Computed values

gaseous NEt2 (name: diethylaminyl radical) was studied in binary-encounter-Bethe (BEB) theory on G0W0 levels//ωB97X-D3(BJ) (remark: not checked against measurements), where its total electron-impact ionization cross section at 10 eV equals 0.0379 Å², its total electron-impact ionization cross section at 12 eV equals 0.355 Å², its total electron-impact ionization cross section at 15 eV equals 1.54 Å², its total electron-impact ionization cross section at 20 eV equals 4.61 Å², its total electron-impact ionization cross section at 30 eV equals 9.29 Å² and its total electron-impact ionization cross section at 50 eV equals 13.2 Å². Within binary-encounter-Bethe (BEB) theory on Hartree-Fock orbitals with an ωB97M-V threshold, gaseous RuO2I (name: iododioxoruthenium) (remark: not checked against measurements; Hartree-Fock's electronic state differs from DFT's, so it's rougher) is found to have a total electron-impact ionization cross section at 10 eV of 0.0101 Å². Within binary-encounter-Bethe (BEB) theory on G0W0 levels//ωB97X-D3(BJ), gaseous TaCl4(StBu) (name: (tert-butanethiolato)tetrachlorotantalum) (remark: not checked against measurements) is found to have a total electron-impact ionization cross section at 10 eV of 0.0113 Å², a total electron-impact ionization cross section at 12 eV of 0.886 Å², a total electron-impact ionization cross section at 15 eV of 4.93 Å², a total electron-impact ionization cross section at 20 eV of 13.2 Å², a total electron-impact ionization cross section at 30 eV of 24.1 Å² and a total electron-impact ionization cross section at 50 eV of 32.4 Å². Within binary-encounter-Bethe (BEB) theory on G0W0 levels//ωB97X-D3(BJ), gaseous HfH(iPr)3 (name: hydridotriisopropylhafnium) (remark: not checked against measurements) is found to have a total electron-impact ionization cross section at 10 eV of 0.777 Å², a total electron-impact ionization cross section at 12 eV of 2.24 Å², a total electron-impact ionization cross section at 15 eV of 6.02 Å², a total electron-impact ionization cross section at 20 eV of 13.9 Å², a total electron-impact ionization cross section at 30 eV of 24.5 Å² and a total electron-impact ionization cross section at 50 eV of 32.5 Å².